Simulation summary

Formula & Space group & Theory & Result \\
\hline
monoclinic C$_{16}$H$_{10}$F$_{4}$O$_{2}$S$_{2}$ & C2/c, monoclinic & r²SCAN+rVV10 & electron effective mass along an axis tilted 29 degrees from [101] 5.2 m₀; electron effective mass along an axis tilted 13 degrees from [10$\bar{1}$] 13 m₀; m$_{e}$* along b 38 m₀ \\
Na3Ca2RhO6 & C2/m & DFT-r2SCAN & a-axis electron effective mass 4.6 m₀ \\
monoclinic TiP$_{2}$O$_{7}$ & P2$_{1}$, monoclinic & DFT-r2SCAN & electron effective mass along an axis tilted 3 degrees from [10$\bar{1}$] 3.9 m₀; m$_{e}$* along b 4.3 m₀; electron effective mass along an axis tilted 24 degrees from [101] 13 m₀ \\
tetragonal MnAl$_{2}$Po$_{4}$ & I$\bar{4}$2m, tetragonal & r²SCAN+rVV10 & electron eff. mass (ab plane) 0.11 m₀; m$_{e}$* along c 0.17 m₀ \\
tetragonal Ba$_{2}$TiVO$_{6}$ & I4/mmm, tetragonal & r²SCAN+U & electron eff. mass (ab plane) 1.3 m₀; m$_{e}$* along c 0.62 m₀ \\
tetragonal K$_{3}$O(NO$_{2}$) & I4cm, tetragonal & DFT-r2SCAN & electron eff. mass (ab plane) 14 m₀; m$_{e}$* along c 22 m₀ \\
tetragonal InPS$_{4}$ & P$\bar{4}$2c, tetragonal & r²SCAN+rVV10 & electron eff. mass (ab plane) 1.1 m₀; m$_{e}$* along c 0.70 m₀ \\
C9H3BrOS2 & P-1 & r²SCAN+rVV10 & effective mass of electrons at an angle of 4° to the crystallographic b axis 5.2 m₀; conduction-band effective mass 13° off the bc-plane normal 16 m₀; m$_{e}$* (6° from c*) 33 m₀ \\
monoclinic Rb$_{6}$AuBr$_{2}$Cl$_{3}$ & C2/m, monoclinic & r²SCAN+rVV10 & m$_{e}$* along b 0.42 m₀; m$_{e}$* along c 1.9 m₀; electron effective mass perpendicular to the bc plane 10 m₀ \\
C22H12N2O2S & P-1 & r²SCAN+rVV10 & a-axis electron effective mass 3.1 m₀; effective mass of electrons at an angle of 9° to the crystallographic b axis 33 m₀ \\
Mg5VO6 & C2/m & r²SCAN+U & electron effective mass along a direction 34° from [001] 0.38 m₀; conduction-band effective mass 34° off the bc-plane normal 0.38 m₀; m$_{e}$* along b 0.38 m₀ \\
monoclinic KInO & C2/m, monoclinic & r²SCAN+rVV10 & m$_{e}$* (4° from [100]) 0.37 m₀; m$_{e}$* (4° from c*) 0.45 m₀; m$_{e}$* along b 0.61 m₀ \\
C3H6KNO5 & P21/c & r²SCAN+rVV10 & m$_{e}$* along b 3.3 m₀; electron effective mass along an axis tilted 11 degrees from [10$\bar{1}$] 3.6 m₀; electron effective mass along an axis tilted 17 degrees from [101] 5.7 m₀ \\
Na2CdGe2Se6 & Cc & r²SCAN+rVV10 & m$_{e}$* along b 0.41 m₀; conduction-band effective mass 4° off the bc-plane normal 0.53 m₀; electron effective mass along a direction 4° from [001] 1.7 m₀ \\
tetragonal C$_{8}$H$_{24}$Ge$_{4}$MnN$_{2}$S$_{10}$ & I$\bar{4}$, tetragonal & r²SCAN+rVV10 & electron eff. mass (ab plane) 5.1 m₀; m$_{e}$* along c 3.5 m₀ \\
trigonal RbKOsCl$_{6}$ & P312, trigonal & r²SCAN+rVV10 & electron eff. mass (ab plane) 18 m₀ \\
Mn2Am3Sb3O14 & R-3m & r²SCAN+U & electron eff. mass (ab plane) 6.6 m₀; m$_{e}$* along c 4.2 m₀ \\
monoclinic SrCaSn & P2$_{1}$/m, monoclinic & DFT-r2SCAN & m$_{e}$* along b 0.11 m₀; a-axis electron effective mass 0.70 m₀; m$_{e}$* along c 1.0 m₀ \\
triclinic C$_{12}$H$_{8}$N$_{2}$O$_{9}$P$_{2}$VZn$_{2}$ & P$\bar{1}$, triclinic & r²SCAN+rVV10 & effective mass of electrons at an angle of 13° to the crystallographic b axis 3.0 m₀; conduction-band effective mass 22° off the bc-plane normal 8.8 m₀ \\
monoclinic Na$_{2}$Cd$_{2}$PoO$_{6}$ & C2/m, monoclinic & DFT-r2SCAN & m$_{e}$* along b 0.40 m₀; m$_{e}$* (6° from [100]) 0.43 m₀; m$_{e}$* (6° from c*) 0.51 m₀ \\
Ag2Cr3NbS8 & P2/m & DFT-r2SCAN & m$_{e}$* along b 0.35 m₀; electron effective mass along a direction 5° from [001] 7.7 m₀; conduction-band effective mass 5° off the bc-plane normal 18 m₀ \\
monoclinic Ba$_{2}$NdUO$_{6}$ & C2/m, monoclinic & r²SCAN+U & m$_{e}$* along b 2.0 m₀; electron effective mass along an axis tilted 12 degrees from [10$\bar{1}$] 2.5 m₀; electron effective mass along an axis tilted 23 degrees from [101] 4.1 m₀ \\
monoclinic K$_{2}$NaCo(CN)$_{6}$ & P2$_{1}$/c, monoclinic & DFT-r2SCAN & conduction-band effective mass 11° off the bc-plane normal 24 m₀; m$_{e}$* along b 38 m₀; electron effective mass along a direction 11° from [001] 44 m₀ \\
YMg₂MnH₈ (yttrium magnesium manganese hydride) & P-3m1 & DFT-r2SCAN & electron eff. mass (ab plane) 0.53 m₀; m$_{e}$* along c 1.2 m₀ \\